Simulation summary

r²SCAN-D4/SMD//B3LYP-D4 with no outer waters and a literature proton hydration energy run on reaction [PtCl3(H2O)]⁻(aq) ⇌ [PtCl3(OH)]²⁻(aq) + H⁺(aq) (remark: the same calculation in ωB97M-V/SMD missed its lab check; the method's mean absolute error on like measurements is 4.0 log units) finished: acid dissociation exponent at 25 °C = 9.1
TASK on r²SCAN geometries run on ZnO (P63mc) with Al on 6.25% of the Zn sites (2.6×10²¹ cm⁻³), periodic array of neutral dopants, at the undoped r2SCAN lattice, no spin-orbit coupling (remark: the same calculation in HSE06 missed its lab check) finished: Moss–Burstein shift from rigid-band filling of the pure host to the same electron concentration = 1.948 eV, m*_opt (undoped host, rigid bands, same electron concentration) = 0.559 m₀, unscreened free-carrier plasma energy from rigid filling of the undoped host's conduction bands to the same electron concentration = 2.55 eV
PBE0-D3(BJ)//ωB97X-D3(BJ) run on the gas-phase dissociative electron attachment e⁻ + c-C4H2F6 → C4HF6⁻ (SMILES FC1(F)[CH]C(F)(F)C1(F)F) + H, parent molecule: 1,1,2,2,3,3-hexafluorocyclobutane (remark: not checked against measurements) finished: 0 K thermochemical threshold energy = 1.27 eV
RPBE ΔSCF on r²SCAN+rVV10 geometries run on bare C54-TiSi2(001), surface Si atom (bonded to 2 Si and 4 Ti, and to W of the adsorbate; 0.2 Å below the adsorbate-free surface's top heavy atom; one of 2 alike) beside intact adsorbed WF6, coverage 0.64 per nm² (remark: its lab check passed, but had no case like this; the thin slab distorts; the surface is metastable, as it has a lower form; at best metastable, as a reacted form is lower) finished: E_B(Si 2p3/2) (E_F = 0, calibrated to one experimental line) = 99.06 eV, XPS chemical shift of Si 2p3/2 from the substrate component = -0.02 eV
RPBE//rev-vdW-DF2 run on Rh(C2H4)2Cp adsorbed on Rh(111) precovered with 5.1 O per nm², 1.57 nm² cell (remark: the same calculation in rev-vdW-DF2 missed its lab check on clean surfaces) finished: formation energy (against Rh(C2H4)2Cp(g)) = -0.02 eV, change in adsorption energy relative to the clean surface (positive = weaker binding) = -0.29 eV
PBE0-D3(BJ)/SMD//B3LYP-D4 run on the aqueous cleavage of the Sn-N bond of Sn(OH)3-NHSn(OH)3 (a cluster model of the oxidised surface of a nitride of Sn) by H2O2 (keeping its O-O bond), 3 further explicit waters, etchant at 1 mol/L, a path on which the metal first binds the new group (remark: this method missed its lab check; a lower path may exist; the metal has fewer neighbors than in many solids, so may react far more easily than its film; the metal may hold too few waters; ωB97M-V's barriers on metals are below measured ones; forms with a further bridge, which can be much lower, were left out) finished: Gibbs free energy of activation ΔG‡ at 25 °C for the greatest climb from the reactants or any previously reached minimum = 104.7 kJ/mol, log10 k (Eyring, per bond, k in s⁻¹, 25 °C, 1 M etchant) = -5.6
B3LYP-D4/C-PCM run on Si-O bond breaking by H2F3⁻(aq) in SiO2 modeled as a Si(OH)2F-OSi(OH)3 cluster, 1 M etchant, 3 more waters treated explicitly, associative channel (remark: this method missed its lab check) finished: Gibbs free energy rise ΔG (25 °C, between the two barrier-defining points of ωB97M-V) = 27.8 kJ/mol
HSE06 ΔSCF on r²SCAN+rVV10 geometries run on hydroxylated (-111) surface of monoclinic ZrO2 with 4.5 bridging OH groups per nm², C atom (in C2F3O2; bonded to 3 F and C) of reacted CF3COOH (split into C2F3O2 (on Zr) and H (on O)), at a coverage of 0.75/nm² (remark: its lab check passed, but had no case like this; other products may be lower; less sure, as electrons probably drifted into a level that the hole pulls down) finished: C 1s binding energy (referenced to the vacuum level of the adsorbate-free surface, calibrated to one measured line) = 297.79 eV
r²SCAN+rVV10 run on H2O2 on the bare iridium (111) surface, molecular adsorption, coverage 0.98 nm⁻² (remark: at best metastable, as a reacted form is lower in r2SCAN+rVV10) finished: minimum O-Ir distance between adsorbate O and surface Ir = 2.22 Å, largest change in d(O–H) from the free to the adsorbed molecule = 0.019 Å, largest-magnitude change in O-O bond length on adsorption (signed) = 0.010 Å
hybrid DFT (HSE06) run on Si dangling bond (backed by two Si and one O) with added H near the interface of HfO2/SiO2 on Si(001) (model 2), in the silicon layer, 0.6 Å away from interface 4 with SiO2, bottom (001) face (remark: one site in one model; a lower structure may be missing; this method missed its lab check) finished: passivation energy relative to H2 molecules (negative if exothermic) with the Fermi level at Si midgap = -1.38 eV
rev-vdW-DF2 run on loss of one F atom from adsorbed AlH3F to the Al/Ir-terminated IrAl(110) surface, leaving AlH3* and F* finished: r(Al···F) of the scissile bond in the transition structure = 3.27 Å, rigid-slab imaginary frequency at the first-order saddle point, given as a positive number = 20 1/cm, net atomic Bader charges summed over the adsorbate in the transition state = 0.03 e, zero-point energy contribution to the forward activation barrier = -0.04 eV
PBEsol (partly with r²SCAN force constants) + T-matrix and Boltzmann transport run on wurtzite AlN [P63mc], Au on Al's site, charge -2, no free-carrier scattering, 1e20 defects/cm³ (remark: the same calculation in r2SCAN missed its lab check on dopants that give free carriers; the defect's scattering is probably a little low; from a small supercell, whose images affect the defect strongly; rough, as an atom is too loosely held to be harmonic) finished: mean phonon-defect scattering rate at 2 THz (force-constant perturbation only) = 2.2 ns⁻¹, mean phonon-defect scattering rate at 3 THz (force-constant perturbation only) = 15 ns⁻¹, mean phonon-defect scattering rate at 4 THz (force-constant perturbation only) = 24 ns⁻¹, mean phonon-defect scattering rate at 6 THz (force-constant perturbation only) = 110 ns⁻¹, mean phonon-defect scattering rate at 8 THz (force-constant perturbation only) = 150 ns⁻¹, mean phonon-defect scattering rate at 12 THz (force-constant perturbation only) = 150 ns⁻¹
r²SCAN-D4/SMD//B3LYP-D4 run on rupture of the Si–F bond in Si(OH)F2-F by hydrolysis in aqueous medium with HF as promoter, 1 M etchant, 3 more waters treated explicitly, associative channel (remark: this method missed its lab check; in ωB97M-V/SMD it lies below a neighboring minimum, so is no barrier from that side) finished: Gibbs energy of activation Δ‡G for TS1 measured from the isolated reactants (formation of the Si-O bond, 25 °C) = 27.2 kJ/mol, Gibbs free energy change from the isolated reactants to the second transition state (hydrogen transfer) at 25 °C = 3.0 kJ/mol
r²SCAN+rVV10 run on pseudomorphic Pd/V(100), 2 ML film (remark: the slab's magnetism may be an artefact) finished: work function Φ = 4.99 eV, nearest-neighbor distance from the first layer to substrate V = 2.54 Å, Bader charge q per atom, first atomic layer = -0.60 e, unsigned Hirshfeld spin moment per atom in the outermost layer = 0.00 Bohr magnetons, d-band center of the topmost atomic layer (E_F = 0) = -1.48 eV
transition-state theory on optB88-vdW//r²SCAN+rVV10 run on amorphous Al2O3 with 7.2 OH/nm², reaction C5HF6O2* + H2 → Hhfac + H* at a full inhibitor layer of hexafluoroacetylacetone (enol) (bound by Hhfac + OH* → C5HO2F6* + H2O; 2.7 per nm²), surface cell area 1.11 nm², p = 10 Pa (remark: r2SCAN+rVV10 missed its lab check on layers' densities and losses; one patch of a glass that a learned potential made; the loss may only thin the layer; the slab has a lower form) finished: log10 of the site-normalised net rate (s⁻¹) at 150 °C, parallel reactions not considered = -21.6, log10 of the site-normalised net rate (s⁻¹) at 250 °C, parallel reactions not considered = -15.9, log10 of the site-normalised net rate (s⁻¹) at 350 °C, parallel reactions not considered = -12.4, log10 of the site-normalised net rate (s⁻¹) at 450 °C, parallel reactions not considered = -10.1
r²SCAN+rVV10 run on short-circuited metal-ferroelectric-metal capacitor of P4mm PbTiO3(001) with SrO-terminated SrRuO3(001) as the metal, 17 cation planes thick, ending in TiO2, cubic perovskite SrRuO3 strained to fit the film, abrupt single-domain model, with Zr in place of all the outermost cations at its top interface, polarized toward the top interface, at the interface that the polarization points toward (remark: not checked against measurements) finished: interlayer spacing between the last cation layer of the film and the first electrode layer = 2.23 Å, corrugation of the electrode plane nearest the film = 0.43 Å, electrode Bader charge (half nearest the interface) = -1.50 e/nm², mean O Bader charge (outermost O sites of the film) = -1.34 e, maximum height of the film's O atoms above its outermost cation plane = -0.44 Å
r²SCAN ΔSCF on r²SCAN+rVV10 geometries run on bare RuAl(110), surface Al atom (bonded to 6 Ru and 2 Al, and to F of the adsorbate; 0.1 Å above the adsorbate-free surface's top heavy atom; one of 2 alike) beside intact adsorbed MoF6, coverage 1.00 per nm² (remark: its lab check passed, but had no case like this; partly dissociated, with a bond stretched by over 18%; at best metastable, as a reacted form is lower) finished: XPS chemical shift of Al 2p3/2 from the substrate component = 0.77 eV, initial-state component of the Al 2p3/2 binding energy shift with respect to the substrate line = 0.80 eV, Al 2p3/2 final-state shift vs. the substrate line = -0.03 eV
harmonic transition-state theory on optB88-vdW//rev-vdW-DF2 run on the reaction NH* + O* → OH* + N* on Si-terminated CoSi2(111) precovered with 16.1 Si per nm², 1.12 nm² cell (remark: the same calculation in rev-vdW-DF2 missed its lab check on clean surfaces' barriers; the surface itself rearranges) finished: common logarithm of the rate constant of the back reaction in s⁻¹ per site, at 300 °C and unit coverages = 5.0
r²SCAN+rVV10 run on Y-doped wurtzite AlN with Y on 16.7% of cation sites, (0001) film, biaxial strain ε = -1%, one quasi-random cation arrangement in an Al40Y8N48 cell (remark: not checked against measurements) finished: open-circuit LA velocity along c, v_L^D = 9.42 km s⁻¹
r²SCAN-D4//ωB97X-D3(BJ) run on gas-phase dissociative electron attachment e⁻ + MnCp(OH) → Mn(OH)⁻ + Cp (remark: not checked against measurements) finished: 0 K thermochemical threshold energy = 2.35 eV
ωB97M-V//ωB97X-D3(BJ) run on Re(OH)4⁺ → OH⁺ + Re(OH)3 (gas phase) (remark: not checked against measurements) finished: energy of dissociation at 0 K = 9.13 eV
DFT-PBEsol run on otherwise H-covered Si(110), band of the Si-Cl stretch of Cl bonded to Si (mixed with the motion of the slab's own bonds; one mode per cell) at the reacting site before the step Cl* + H* → HCl(g) (at two bonded surface atoms (Si-Cl and Si-H)), 1.3 nm² cell finished: ⟨d⟩ of the stretching bonds = 2.095 Å
binary-encounter-Bethe (BEB) theory on Hartree-Fock orbitals with an ωB97M-V threshold run on gaseous AlHEt2, name: diethylhydridoaluminium (remark: not checked against measurements) finished: σ_ion (total, electron impact, 10 eV) = 0.123 Å², σ_ion (total, electron impact, 12 eV) = 0.647 Å², σ_ion (total, electron impact, 15 eV) = 2.11 Å², σ_ion (total, electron impact, 20 eV) = 5.67 Å², σ_ion (total, electron impact, 30 eV) = 10.6 Å², σ_ion (total, electron impact, 50 eV) = 14.3 Å²
RPBE run on regular Si-O bond near the a-ZrO2/a-SiO2 interface, 1.4 Å into the amorphous SiO2 from interface 1, total charge 0, reaction: Si-O + H2 → Si-H + H-O (remark: one path at one site in one model; the products have a lower arrangement; not checked against measurements) finished: energy change from the isolated neutral site and gaseous H2 to the final state = 3.06 eV